Computed values

O-adsorbed Cu(111) (θ = 9.1 O/nm², initially adsorbate-free surface), periodic surface cell, 0.66 nm² in area | r2SCAN+rVV10 (remark: a rebuilt layer, which a real surface needn't reach; from a provisional projection) | average ICOHP per intact Cu–Cu back bond before the surface is modified, for a lifted surface Cu that goes on to bind 2 added O: -0.92 eV | ⟨ICOHP⟩ of intact backbonds to Cu after modification (lifted surface Cu bound to 2 added O): -0.38 eV